Computed values

[rev-vdW-DF2] MoCp2Cl2 adsorbed on Mo(110) precovered with 14.3 Zn per nm², 1.75 nm² cell (remark: this method missed its lab check on clean surfaces; an adsorbed state may be short-lived; it may split as it lands; the clean surface was searched harder than the layer; it binds differently on the clean surface): ΔE_ads relative to the clean surface (positive = weaker adsorption) = 2.06 eV
[r2SCAN+rVV10//rev-vdW-DF2] C₂H₅-precovered Ru(0001) (5.9 C₂H₅ per nm²) with adsorbed OOH, 1.02 nm² cell (remark: the same calculation in rev-vdW-DF2 missed its lab check on clean surfaces; an adsorbed state may be short-lived; a bond is so stretched that an adsorbate may be little more than its pieces; includes a transfer of charge that depends on the cell, and is probably overstated): ΔE_ads relative to the clean surface (positive = weaker adsorption) = 0.68 eV